{"compound": "LaPdSb", "space_group": "P63/mmc", "method": "r2SCAN+rVV10", "states at Fermi level with spin-orbit coupling [per eV per atom]": 0.19}
{"compound": "Sn2Ga3CuY3", "space_group": "P-62m", "method": "r2SCAN meta-GGA", "states at Fermi level with spin-orbit coupling [per eV per atom]": 0.35}
{"compound": "Pt2Zr6P", "space_group": "P-62m", "method": "r2SCAN meta-GGA", "states at Fermi level with spin-orbit coupling [per eV per atom]": 0.88, "cohesive energy with spin-orbit coupling [eV/atom]": 6.14}
{"compound": "Zr5CoAu2", "space_group": "Pbam", "method": "r2SCAN meta-GGA", "states at Fermi level with spin-orbit coupling [per eV per atom]": 0.91}
{"compound": "AuRh3Mg4", "space_group": "R-3m", "method": "r2SCAN meta-GGA", "states at Fermi level with spin-orbit coupling [per eV per atom]": 0.37}
{"compound": "Ta3TiSc3N8", "space_group": "R-3m", "method": "r2SCAN meta-GGA", "states at Fermi level with spin-orbit coupling [per eV per atom]": 0.24, "cohesive energy with spin-orbit coupling [eV/atom]": 6.89}
{"compound": "PtRh2Pa", "space_group": "P4/mmm", "method": "r2SCAN meta-GGA", "states at Fermi level with spin-orbit coupling [per eV per atom]": 0.81}
{"compound": "Sn6GaMg5", "space_group": "Cmmm", "method": "r2SCAN meta-GGA", "states at Fermi level with spin-orbit coupling [per eV per atom]": 0.38}
{"compound": "SnZnTi", "space_group": "Amm2", "method": "r2SCAN meta-GGA", "states at Fermi level with spin-orbit coupling [per eV per atom]": 0.47}
{"compound": "Hf3Cu3S8", "space_group": "R-3m", "method": "r2SCAN meta-GGA", "states at Fermi level with spin-orbit coupling [per eV per atom]": 0.26, "cohesive energy with spin-orbit coupling [eV/atom]": 5.03}
{"compound": "SnIrCe", "space_group": "P-62m", "method": "r2SCAN meta-GGA", "states at Fermi level with spin-orbit coupling [per eV per atom]": 0.80}
{"compound": "Au4Mg2CaBa", "space_group": "R-3m", "method": "r2SCAN meta-GGA", "states at Fermi level with spin-orbit coupling [per eV per atom]": 0.47}
{"compound": "Cu2GeTeSe2", "space_group": "Imm2", "method": "r2SCAN meta-GGA", "states at Fermi level with spin-orbit coupling [per eV per atom]": 0.03}
{"compound": "Pt3Ru3Nb2", "space_group": "Pmmm", "method": "r2SCAN meta-GGA", "states at Fermi level with spin-orbit coupling [per eV per atom]": 0.44, "cohesive energy with spin-orbit coupling [eV/atom]": 6.34}
{"compound": "Pt4CaSr2Sb3", "space_group": "P-4m2", "method": "r2SCAN meta-GGA", "states at Fermi level with spin-orbit coupling [per eV per atom]": 0.45}
{"compound": "Pt4CaP2", "space_group": "P42/mnm", "method": "r2SCAN meta-GGA", "states at Fermi level with spin-orbit coupling [per eV per atom]": 0.40, "cohesive energy with spin-orbit coupling [eV/atom]": 4.94}
{"compound": "OsCoYb2O6", "space_group": "P-1", "method": "r2SCAN+U", "states at Fermi level with spin-orbit coupling [per eV per atom]": 0.99}
{"compound": "PtIn2Bi2Se2", "space_group": "C2/m", "method": "r2SCAN+rVV10", "states at Fermi level with spin-orbit coupling [per eV per atom]": 0.42}
{"compound": "Hf4C3S", "space_group": "R-3m", "method": "r2SCAN meta-GGA", "states at Fermi level with spin-orbit coupling [per eV per atom]": 0.23, "cohesive energy with spin-orbit coupling [eV/atom]": 7.47}
{"compound": "Pt3RhCo2", "space_group": "Cmmm", "method": "r2SCAN meta-GGA", "states at Fermi level with spin-orbit coupling [per eV per atom]": 0.70, "cohesive energy with spin-orbit coupling [eV/atom]": 5.09}
{"compound": "SnAg2La2", "space_group": "P4/mbm", "method": "r2SCAN meta-GGA", "states at Fermi level with spin-orbit coupling [per eV per atom]": 0.60}
{"compound": "Ga4Pt2La3", "space_group": "C2/m", "method": "r2SCAN meta-GGA", "states at Fermi level with spin-orbit coupling [per eV per atom]": 0.65}
{"compound": "BiGaAg2", "space_group": "R-3m", "method": "r2SCAN meta-GGA", "states at Fermi level with spin-orbit coupling [per eV per atom]": 0.35}
{"compound": "Pt5FeV4", "space_group": "P4/mmm", "method": "r2SCAN meta-GGA", "states at Fermi level with spin-orbit coupling [per eV per atom]": 0.56, "cohesive energy with spin-orbit coupling [eV/atom]": 5.45}
{"compound": "GaTi5Sb2", "space_group": "I4/mcm", "method": "r2SCAN meta-GGA", "states at Fermi level with spin-orbit coupling [per eV per atom]": 0.66}
{"compound": "In3Ir2HfY2", "space_group": "Amm2", "method": "r2SCAN meta-GGA", "states at Fermi level with spin-orbit coupling [per eV per atom]": 0.48}
{"compound": "La8P3OTe4", "space_group": "R-3m", "method": "r2SCAN+rVV10", "states at Fermi level with spin-orbit coupling [per eV per atom]": 0.43}
{"compound": "Bi9La2Ca", "space_group": "P4/mmm", "method": "r2SCAN+rVV10", "states at Fermi level with spin-orbit coupling [per eV per atom]": 0.69}
{"compound": "IrMnSi", "space_group": "Pnma", "method": "r2SCAN meta-GGA", "states at Fermi level with spin-orbit coupling [per eV per atom]": 0.05, "cohesive energy with spin-orbit coupling [eV/atom]": 5.46}
{"compound": "TaHf2Mg3N6", "space_group": "C2/m", "method": "r2SCAN meta-GGA", "states at Fermi level with spin-orbit coupling [per eV per atom]": 0.15, "cohesive energy with spin-orbit coupling [eV/atom]": 5.97}
{"compound": "SnPd6Ca2", "space_group": "C2/m", "method": "r2SCAN meta-GGA", "states at Fermi level with spin-orbit coupling [per eV per atom]": 0.28}
{"compound": "Sn2ScY3C", "space_group": "Immm", "method": "r2SCAN meta-GGA", "states at Fermi level with spin-orbit coupling [per eV per atom]": 0.05}